Computed values

Compound, Symmetry, Case, Functional, Remark, Result
prereaction complex for the ligand exchange SiCl(CH3)3(g) + AlH3(g) → SiHCl(CH3)2(g) + AlH2(CH3)(g), -, spin multiplicity 1, PBE0-D3(BJ)//ωB97X-D3(BJ), not checked against measurements, relative enthalpy ΔH at 298 K (isolated reactants taken as zero) -49.6 kJ mol⁻¹
amorphous TiO2 surface bearing 4.1 OH groups per nm², -, "reaction O-H* + Ti(NMe2)4 → O-Ti(NMe2)3* + HNMe2 (Ti(NMe2)4 = tetrakis(dimethylamido)titanium), simulation cell cross-section 1.46 nm²", rev-vdW-DF2//r²SCAN+rVV10, not checked against measurements; one patch of a glass that a learned potential made, reaction energy from the separated reactants to the adsorbed products -2.16 eV; reaction energy from the separated reactants to the separated products -1.64 eV; E_des of the gaseous product 0.52 eV
uncovered (111) face of copper, -, "surface Cu atom (bonded to H and 9 Cu, and to Al of the adsorbate; 0.1 Å above the adsorbate-free surface's top heavy atom; one of 2 alike) beside reacted AlH3(NMe3) (split into C3H11AlN (on Cu) and H (on Cu)), at a coverage of 1.14/nm²", PBEsol ΔSCF on r²SCAN+rVV10 geometries, "its lab check passed, but had no case like this; other products may be lower", Cu 2p3/2 XPS peak position on a Fermi-referenced binding-energy scale calibrated with one measured line 933.14 eV; Cu 2p3/2 BE shift from the substrate signal 0.33 eV
the gas-phase reaction Ru(Me-amd)2(CO)2 → Ru(Me-amd)2(CO) + CO, -, "Me-amd: N,N'-dimethylacetamidinato", ωB97M(2)//PBE0-D3(BJ), this method missed its lab check, enthalpy of bond dissociation at 298 K 181.0 kJ mol⁻¹
a-GaZnO (Ga:Zn = 1:1), -, "Zn atom (neighbours O at 1.91, 1.96, 1.99 and 2.17 Å; nearest metal Ga at 2.85 Å; 4.55 Å from the defect) at an O vacancy (charge +1; the missing O was bonded to 2 Ga and 1 Zn; nearest metals Ga at 1.8 Å, Zn at 2.5 Å, Ga at 2.7 Å, Zn at 3.6 Å and Ga at 3.7 Å)", r2SCAN meta-GGA, a learned potential made the glass; this form is never the stable one in HSE06, s-channel spin population in the atom's projector augmented-wave sphere 0.003 electrons; p contribution to the atom's net spin in its projector augmented-wave (PAW) sphere 0.002 electrons; spin-up minus spin-down d occupation in the atom's PAW sphere 0.000 electrons
Pt(111) without adsorbates, -, "one impact of a neutral 6.8 eV Xe atom, configuration of maximum force on the projectile, approach at 30° from perpendicular, extrapolated incoming path passing two first-layer Pt atoms at 0.68 and 1.95 Å, target temperature 0 K", r²SCAN+rVV10 on r²SCAN geometries, "not checked against measurements; one trajectory, not a mean", "E_pot − E_pot(slab at rest, projectile at ∞) 3.79 eV"
gaseous Ru(O)H2, -, name: dihydridooxoruthenium, ωB97X-D3(BJ), -, stockholder (Hirshfeld) charge on Ru 0.46 e; stockholder (Hirshfeld) charge on O -0.30 e; Hirshfeld charge per H atom -0.08 e; Hirshfeld spin density on Ru 1.47; Hirshfeld spin density on O 0.53; Hirshfeld spin density on each hydrogen atom 0.00
Si–Ge bond cleavage in SiH(OH)2-GeH3 (a cluster model of SiGe) by F⁻ in aqueous solution, -, "explicit solvation by 3 further H2O, 1 mol dm⁻³ etchant, by an associative mechanism", LC-ωPBE-D3(BJ)/SMD//B3LYP-D4, this method missed its lab check; ωB97M-V's barriers for Ge and SiGe are far above those from measured etch rates, largest free energy barrier at 25 °C measured from the reactants or any preceding minimum 51.0 kJ mol⁻¹; log10 of the Eyring rate constant per bond (s⁻¹) at 25 °C and 1 M etchant 3.9
wurtzite AlN with B on 8.33% of the cation sites and Lu on 8.33% of the cation sites, -, "stress-free, one quasi-random Al40B4Lu4N48 cell, single domain", r²SCAN+rVV10, -, clamped-ion piezoelectric constant e33 -0.47 C/m2; internal-relaxation part of the piezoelectric stress coefficient e33 2.07 C/m2; clamped-ion elastic modulus C33 460 GPa
the gas-phase dissociative electron attachment e⁻ + NbOCl → NbCl + O⁻, -, -, r²SCAN-D4//ωB97X-D3(BJ), not checked against measurements, thermodynamic threshold energy at 0 K 6.05 eV
monoclinic ZrO2, No. 14, "hydrogen-hydrogen pair (H_i–H_i), charge -1, spin 1/2, about C1 symmetry, nucleus: Zr with 7 O at 2.08 to 2.26 Å, 3.24 Å from the atom with the most spin", DD-PBE0 on HSE06 geometries, "hardly checked against measurements for such a metal; this charge is never the stable one; much of the isotropic part may be the PAW potential's error; the isotropic part is numerically unsure by about 3 MHz; the orbital term is left out, and may be large; the isotropic part lacks core polarization", ⁹¹Zr Fermi contact term A_iso 27.1 MHz
layered hexagonal (held flat) AlN with Gd on 16.7% of the cation sites, -, "clamped to the wurtzite phase's (0001) plane at +1% biaxial strain, one quasi-random Al40Gd8N48 cell", r²SCAN+rVV10, not checked against measurements, unit-cell edge length a 3.260 angstrom; c-axis lattice parameter 4.682 angstrom
amorphous In2O3, -, "In atom (bonded to 6 O at 2.09 to 2.44 Å), defect-free, quenched sample 4", HSE06 on r²SCAN geometries, "such values missed their lab check, which had only other elements; a learned potential made the glass", ¹¹⁵In nuclear quadrupole coupling constant (C_Q) 246 MHz
uncovered (111) face of rhodium, -, "surface Rh atom (bonded to 9 Rh, and to N and Hf of the adsorbate; 0.2 Å above the adsorbate-free surface's top heavy atom; one of 2 alike) beside the adsorbed product of the step Hf(NMe2)4 → Hf(NMe2)3* + NMe2*, at a coverage of 1.01/nm²", PBEsol ΔSCF on r²SCAN+rVV10 geometries, "its lab check passed, but had no case like this; the product may have lower forms", Rh 3d5/2 XPS peak position on a Fermi-referenced binding-energy scale calibrated with one measured line 307.11 eV; Rh 3d5/2 BE shift from the substrate signal -0.11 eV
hydroxylated α-cristobalite SiO2(101) with 4.9 single silanols per nm², -, "reaction O-AlMe2* + N2H4 → O-AlMe(NHNH2)* + CH4 (co-reactant's ligand exchange; following O-H* + AlMe3 → O-AlMe2* + CH4; the grafted Al is bonded to one O and one OH of the surface), periodic surface cell, 1.63 nm²", rev-vdW-DF2//r²SCAN+rVV10, not checked against measurements, "adsorption energy of the reactant before it reacts (negative values mean binding) -1.07 eV; energy change from the separated reactants to the separated products, at the energetically preferred site found -1.46 eV; energy of the adsorbed products relative to the separated reactants, before desorption -0.72 eV"
amorphous WO3 with 4.1 OH per nm² (a model of tungsten's native oxide), -, "H2 adsorbed on a full inhibitor layer of (dimethylamino)trimethylsilane (bound by SiMe3(NMe2) + H* → SiC3H9* + C2H7N; 2.7 per nm²), 1.46 nm² cell, gas at 10 Pa", transition-state theory on ωB97M-V//r²SCAN+rVV10, r2SCAN+rVV10 missed its lab check on layers' densities and losses; one patch of a glass that a learned potential made, "log10 of the equilibrium fractional coverage by the intact molecule at 250 °C, ignoring reactions -7.6"
"interfacial P at coincident Ru(0001)/TaN(0001) (WC type, Ta-terminated)", -, "one solute per 1.01 nm² of interface, lattice-matched at 16:13 surface cells with a 13.9° twist, mismatch strain of 2.2% and 2.2% taken up by TaN", RPBE, "the same calculation in r2SCAN missed its lab check; an idealized interface, with no sites tried inside the TaN; the conductor would break within itself first", "Rice-Wang strengthening energy per solute atom (positive = strengthening, negative = embrittling), solute remaining on the Ru surface -1.11 eV"
"Si(111) with a full layer of H, one on each top Si atom", -, "etch step (*Si)3SiH + MeOH(g) → (*Si)3Si(OCH3) + H2(g) (MeOH replacing H), 1.15 nm^2 surface supercell", RPBE//r²SCAN+rVV10, r2SCAN+rVV10 missed its lab check on barriers, "intrinsic activation energy (relative to the adsorbed reactant) 1.69 eV; transition-state energy vs. reactants at infinite separation 1.84 eV; Ea,rev (from the adsorbed products) 2.12 eV; Ea,overall (largest rise from any state to a later one, incl. desorption) 1.84 eV"
amorphous In-Ga-Zn oxide (In:Ga:Zn = 4:1:1), -, "O atom (neighbours Ga at 1.88 Å (which has 4 O), Zn at 1.94 Å (4 O), In at 2.22 Å (5 O), In at 2.52 Å (6 O); 2.63 Å from the defect) at an O vacancy holding one H (charge +1; as H on metal; the missing O was bonded to 2 In, 1 Ga and 1 Zn; nearest metals Ga at 2.0 Å, Zn at 2.2 Å, In at 2.4 Å, In at 2.6 Å and In at 2.8 Å)", LAK ΔSCF on r²SCAN geometries, "not checked against measurements; a learned potential made the glass; without the cell's charged background, about 0.2 eV higher per unit of positive charge", XPS chemical shift ΔEb of the O 1s level relative to its mean in the defect-free film 0.90 eV
interstitial O in amorphous In-Ga-Zn oxide (In:Ga:Zn = 5:1:6), -, "at a site where it rests at charge 0 as a peroxide ion, with O bonded to Zn at 2.15 Å, In at 2.26 Å, Zn at 2.45 Å, and O bonded to Zn at 2.01 Å, In at 2.23 Å, Ga at 2.32 Å, Fermi level at the conduction band minimum, against ½O2", HSE06 hybrid DFT, "a learned potential made the glass; not checked against measurements, and a related check on crystals missed; one site in one model", E^f (q = 0) 0.77 eV; E^f (q = -2) -0.07 eV
V_O near the m-HfO2(001)/a-SiO2 interface, -, "depth 0.8 Å into m-HfO2 measured from interface 2, 2 Hf neighbours", TASK, one site in one model; shallow levels aren't counted, thermodynamically stable charge state at EF = E_VBM of monoclinic HfO2 2 e; equilibrium charge state q for EF at the monoclinic HfO2 CBM -1 e
CH2CCHC(a) → CHCCHC(a) + H(a) on the Al-terminated (001) face of θ-CuAl2, -, -, harmonic transition-state theory on r²SCAN+rVV10//rev-vdW-DF2, the same calculation in rev-vdW-DF2 missed its lab check on barriers; the surface itself rearranges, "log10 of the rate constant of the forward reaction in s⁻¹ at 200 °C -2.6; log10 of the rate constant of the forward reaction in s⁻¹ at 300 °C 0.2; log10 of the rate constant of the forward reaction in s⁻¹ at 400 °C 2.2; lg(k_rev/s⁻¹) at 300 °C, site-normalised, unit coverages 8.3"
tetragonal P42/nmc ZrO2 with Al substituting 12.5% of the cation sites and charge-compensating vacancies on 3.12% of the O sites, -, "relaxed lattice parameters and positions (zero stress), one Zr28Al4O62 SQS, no configurational averaging", r²SCAN+rVV10, "this method missed its lab check; the polar phase is strongly distorted; the tetragonal cell is distorted, and is tetragonal only on average", E − E_Pca2_1 -36.6 meV per formula unit
the reaction HCHO* → HCO* + H* on Al/Co-terminated CoAl(110), -, -, optB88-vdW//rev-vdW-DF2, the same calculation in rev-vdW-DF2 missed its lab check, energy barrier for the surface reaction from the adsorbed initial state 0.09 eV; transition-state energy relative to the gas-phase reactant -1.55 eV
gaseous Ni(NMe2)2, -, name: bis(dimethylamido)nickel, ωB97M-V//ωB97X-D3(BJ), a ground state's spin is unsure, spin multiplicity of the lowest electronic state 3
reduced-density amorphous InGaZnO4 (ρ = 4.75 g cm⁻³), -, "O atom (bonded to 1 In and 2 Ga; 2.24 Å from the defect) at an O vacancy holding one H (charge -1; as H on metal; the missing O was bonded to 1 In and 2 Ga; nearest metals Ga at 1.6 Å, Ga at 1.8 Å, In at 2.3 Å, Zn at 3.2 Å and Zn at 3.2 Å)", r2SCAN meta-GGA, "such values missed their lab check; a learned potential made the glass; metals trap two of the electrons, and in HSE06 such forms are almost never as stable as charge +1", electric quadrupole coupling constant C_Q of the O-17 nucleus 4.91 MHz; η (EFG) 0.63
wurtzite AlN with Be on 12.5% of the cation sites and Sn on 12.5% of the cation sites, -, "stress-free, one quasi-random Al36Be6Sn6N48 cell", HSE06 hybrid DFT, not checked against measurements, unit-cell edge length a 3.125 angstrom; c-axis lattice parameter 4.996 angstrom
Si–O bond cleavage in Si(OSiH3)3-OSiH3 (a cluster model of SiO2) by F⁻ in aqueous solution, -, "explicit solvation by 3 further H2O, 1 mol dm⁻³ etchant, by an associative mechanism", LC-ωPBE-D3(BJ)/SMD//B3LYP-D4, this method missed its lab check; the change with temperature is unreliable, log10 of the Eyring rate constant per bond (s⁻¹) at 80 °C and 1 M etchant -2.3
wurtzite Al0.75Sc0.25N alloyed with Hf at 8.33% of the metal sites and C at 8.33% of the non-metal sites, -, "relaxed lattice parameters and positions (zero stress), one Al32Sc12Hf4C4N44 SQS, no configurational averaging", HSE06 hybrid DFT, -, static dielectric tensor component ε11 = ε22 at constant strain (3 ∥ c) 9.69; ε∥(0) for E ∥ c at fixed strain 15.44
ZB InP, -, "phosphorus-site carbon (C_P), energetically preferred configuration in each charge state", HSE06 hybrid DFT, -, "V_rel (q = -1, EF = VBM) -22.5 Å^3; defect relaxation volume in charge state -1 at EF = E_CBM -36.6 Å^3; ∂E^f/∂ε_biax, (001) plane, tensile ε > 0, q = -1, EF = VBM 90 meV/%; formation energy change per unit tensile strain under [110] uniaxial stress, q = -1, EF at the valence band maximum 45 meV/%"
"wurtzite AlN doped with La (8.33% of all cation sites), with the dopants restricted to alternating c-planes", -, "free of stress, Al44La4N48 per cell, coherent 180° polarization switching through the hexagonal layered form", r²SCAN+rVV10, this method missed its lab check; real films switch at far lower fields, "Ec (intrinsic, max. path slope, forward) 45.7 MV/cm; intrinsic switching field from the maximum slope of the energy path, backward 45.8 MV/cm"
H interstitial near the amorphous Al2O3/amorphous InGaZn4O7 interface, -, "d = 3.9 Å from interface 2 into a-InGaZn4O7, bonding: 1 O (q = +1), 1 In + 1 Zn (q = -1)", HSE06 hybrid DFT, one site in one model; its depth differs with its charge, "total spin moment in charge state -1 0.00 μ_B; shortest bond length of the H atom, to Zn, charge state -1 1.765 angstrom; IAO charge of the H atom, charge state -1 -0.32 e"